Simulation summary

MoO(C$_{2}$H$_{5}$)F$_{3}$* fragmentation step giving MoOF$_{3}$* + C$_{2}$H$_{5}$* on an Mo(110) slab by harmonic transition-state theory on optB88-vdW//rev-vdW-DF2 (remark: the same calculation in rev-vdW-DF2 missed its lab check on barriers) -> log10 of the forward rate constant in s⁻¹ at 200 °C 8.3, log10 of the forward rate constant in s⁻¹ at 300 °C 9.2, log10 of the forward rate constant in s⁻¹ at 400 °C 9.8, log10 of the reverse rate constant in s⁻¹ at 300 °C, per site at unit coverages 3.9
H interstitial in an amorphous Ga-Zn mixed oxide (Ga:Zn = 1:5 by moles of metal) by DD-PBE0 (remark: a learned potential made the glass; not checked against measurements) -> std. dev. among sites of the +1/-1 transition energy level (only hydride sites kept for q = -1) 0.22 eV